Sc2S2Te (Immm) (-1.5% biaxial strain in the (001) plane) was studied in r²SCAN, where its average volume per atom equals 24.8 Å³/atom.

Cu5Co3 (#123) was studied in HSE06 (remark: doubtful: it includes the strain energy of another functional's geometry), where its heat of formation equals 0.06 eV atom⁻¹.

Mg2SnCa2Se5 (#107) (lattice fixed to that of Pb2SnMg2Se5) was studied in HSE06, where its calculated electronic band gap equals 0.83 eV.

Within DD-RSH-CAM, C6H12 (#14) (at 2 GPa) is found to have a calculated electronic band gap of 10.61 eV.